DFT results

Ta3NbNi8Cu4 (Fmm2) / PET-OMat-S (machine-learned potential) / cell volume per atom: 13 Å3/atom
ZrNb4VIr2 (#115) / MS1 / DOS within ~0.4 eV of E_F: 0.715 states/eV per atom
Sc5Zn4Al(101) slab (#123), d_slab = 13.0 Å / r2SCAN meta-GGA / DOS within ~0.2 eV of E_F: 0.807 states/eV per atom
Ti4AuInC2 (#187) / r2SCAN meta-GGA / cell volume per atom: 14 Å3/atom
disodium chromate(100) slab (#121), d_slab = 11.0 Å / HSE12s / E_vac − E_CBM: 3.4 eV
ordered Sr0.125Ca0.875 (#225), potassium on the strontium site (KSr), 1 out of 4 / DFT (PBEsol) / substitution energy: 0.6 eV
MgMnBi2S4Br2(110) slab (#12), d_slab = 11.1 Å / PET-OMat-S (machine-learned potential) (remark: not the ground state) / γ_surf: 0.3 J/m2
AgNi2AsO6 (R3), Zn substituting for Ag, 1 in 4 / SOGGA / net spin magnetisation per cell: 7.001 μB / largest local magnetic moment (spin contribution): 1.403 μB
Ga6P2As3Sb (#25) / HSE06 hybrid DFT / calculated widest band gap in the vicinity of the Fermi level: 1.152 eV / calculated ε(lowest unoccupied) − ε(highest occupied): 1.152 eV
Rh2Ni3 (Immm) / SOGGA / DOS within ~0.2 eV of E_F: 1.745 states/eV per atom / spin polarization ratio near the Fermi energy: -16.96 % / largest local magnetic moment (spin contribution): 0.694 μB
Co2Pd2Ni5 (#12) / SevenNet-0 (machine-learned potential) / G_VRH: 62.32 GPa / aggregate Young's modulus Y (VRH): 170.4 GPa / maximum phonon frequency at Γ (simulation cell): 266.6 cm-1 / Voigt-Reuss-Hill Poisson ratio ν_VRH: 0.367 / polycrystalline P-wave velocity: 5.551 km/s / transverse acoustic velocity v_T in polycrystalline form: 2.543 km/s
TiIrZnGa(110) slab (#216), d_slab = 10.8 Å / MS-PBEl / work function Φ: 4.4 eV
Ta4CN3(11-20) slab (#187), d_slab = 7.4 Å / DFT-LDA / DOS within ~0.2 eV of E_F: 0.534 states/eV per atom
perovskite YRuO3(001) slab, d_slab = 7.7 Å / DFT (PBEsol) / DOS within ~0.2 eV of E_F: 0.629 states/eV per atom / spin polarization ratio near the Fermi energy: -8.23 % / largest local magnetic moment (spin contribution): 1.365 μB
Ba2CaSeO6(110) slab (#225), d_slab = 5.8 Å / HSE06 hybrid DFT / E_vac − E_CBM: 2.5 eV
ordered PtSSe0.75Te0.25 (#156), neutral vacant sulfur site (VS) (site 4 of 4), supercell of 36 atoms / optB88-vdW / DOS within ~0.4 eV of E_F: 0.237 states/eV per atom
V3C (#62) / HSE06 hybrid DFT / cell volume per atom: 11 Å3/atom
RuPtNi2(110) slab (#123), d_slab = 11.2 Å / DFT (PBEsol) / work function Φ: 5.2 eV
Nb5Si4 (P63/mcm) / r2SCAN meta-GGA / DOS within ~0.4 eV of E_F: 0.497 states/eV per atom
W4Ni3(010) slab (#8), d_slab = 5.3 Å / SOGGA (remark: doubtful: it includes the strain energy of another functional's geometry) / γ_surf: 3.0 J/m2
K2AuBi (#63), germanium on the bismuth site (GeBi), 1 out of 8 / mTASK / net spin magnetisation per cell: 1 μB / largest local magnetic moment (spin contribution): 0.305 μB
Y3Sc2AlN6 (#8), phosphorus on the nitrogen site (PN) (next to 2 Al and 4 Y), 4.17% P substitution / HSEsol / calculated widest band gap in the vicinity of the Fermi level: 1.154 eV / calculated ε(lowest unoccupied) − ε(highest occupied): 1.154 eV
Hf5N4(001) slab (#87), d_slab = 9.1 Å / HSEsol / calculated energy gap: 0.0 eV
BaIr2As2 (I4/mmm), (100) surface, 6.1 Å film / r2SCAN meta-GGA / DOS within ~0.2 eV of E_F: 0.454 states/eV per atom